Simulation summary

Calculations on Li3ErBi2 [P-3m1] with DFT (PBEsol) yield a magnetization M of 0.43 μB per atom. Calculations on Mn7Ge [Fm-3m] with DFT (PBEsol) (remark: doubtful) yield a magnetization M of 0.85 μB per atom. With HSE06 hybrid DFT, we obtain for Co5Cu2 [Immm] a magnetization M of 1.37 μB per atom. Calculations on CoNi4Cu3 [P2/m] ((001) biaxial strain, ε∥ = +2%, ε⊥ = 0) with HISS (remark: doubtful: the cells may be in different spin or electronic states, so their differences needn't come from the stated change) yield a magnetization M of 0.72 μB per atom. With r2SCAN-L, we obtain for Co2Pt [P-3m1] (+1% isotropic strain within the (0001) plane) a magnetization M of 1.29 μB per atom. With SOGGA, we obtain for CoPt4Cu3 [I4/mmm] a magnetization M of 0.00 μB per atom. With optPBE-vdW, we obtain for Ba3FeSn2O9 [P-3m1] (-0.8% uniaxial deformation along [11-20]) a magnetization M of 0.27 μB per atom. Calculations on CsNpAgS3 [Cmcm] (+1.2% biaxial strain in the (001) plane) with vdW-DF2 yield a magnetization M of 0.50 μB per atom. Calculations on plutonium dodecaboride [Fm-3m] with DFT (PBEsol) yield a magnetization M of 0.32 μB per atom. Calculations on Mn2AlB2 MAB phase [Cmmm] (-1.2% biaxial strain in the (100) plane) with HSE06 hybrid DFT yield a magnetization M of 0.20 μB per atom. With r2SCAN meta-GGA, we obtain for CsRbIrCl4Br2 [I-4m2] ((001) biaxial strain, ε∥ = +3.6%, ε⊥ = 0) a magnetization M of 0.11 μB per atom. With r2SCAN+rVV10, we obtain for Mo3Co4Sn2 [P-3m1] (+2.25% [1-100]/[0001] shear strain) a magnetization M of 0.81 μB per atom. Calculations on CoNi4 [I4/m] (+3% shear strain between [110] and [001]) with r2SCAN meta-GGA yield a magnetization M of 0.95 μB per atom. Calculations on Ir5Ni7 [P3m1] with DFT (PBEsol) (remark: doubtful) yield a magnetization M of 0.06 μB per atom. With r2SCAN meta-GGA, we obtain for Bi3RuMn2O9 [C2/m] a magnetization M of 0.63 μB per atom. With HSE06 hybrid DFT, we obtain for RaCrF6 [R-3m] (in the unit cell of RaMoF6) a magnetization M of 0.25 μB per atom. Calculations on perovskite ScVO3 (+1% uniaxial deformation along [010]) with r2SCAN+D3(BJ)-ATM yield a magnetization M of 0.40 μB per atom. With HSEsol, we obtain for MnFeCoNi5 [Amm2] a magnetization M of 1.58 μB per atom. With TM, we obtain for Ni4Sn [R-3m] (in the unit cell of Cu4Sn) a magnetization M of 0.41 μB per atom. With r2SCAN meta-GGA, we obtain for RuCl2F6 [R-3] a magnetization M of 0.22 μB per atom. Calculations on NdNiAl2 [Cmcm] (+2% [001] uniaxial strain, lateral dimensions fixed) with DFT (PBEsol) yield a magnetization M of 0.92 μB per atom. Calculations on SnVPt2Se8 [P2/m] with r2SCAN meta-GGA yield a magnetization M of 0.10 μB per atom. Calculations on SrMnIn3 [Pm-3m] (+2% uniaxial deformation along [001]) with vdW-DF-cx yield a magnetization M of 0.00 μB per atom. Calculations on AgCo8 [I4/mmm] with r2SCAN meta-GGA yield a magnetization M of 1.58 μB per atom.